(101) surface of α-cristobalite SiO2 with 4.9 Q³ silanols/nm², band of the Si-O stretch of OH bonded to Si (mixed with the bend of OH bonded to Si; motion of the slab's own bonds; the lower in wavenumber of 2 such; 2 modes per cell) at the reacting site after the step O-HfBr3* + H2O → O-HfBr2(OH)* + HBr (earlier: HfBr4 binds at O-H and loses Br as HBr), lateral cell size 1.6 nm² / rev-vdW-DF2 (remark: the product may have lower forms) / average length of the bonds undergoing the stretching vibration: 1.650 Å
β-Si3N4(0001) with 6.0 NH2 and 6.0 NH per nm², band of the Si-N stretch of NH2 bonded to Si (2 modes per cell) at the reacting site before the step N-H* + SiH3(NiPr2) → N-SiH3* + HNiPr2, 1.5 nm² cell / rev-vdW-DF2 / average length of the bonds undergoing the stretching vibration: 1.741 Å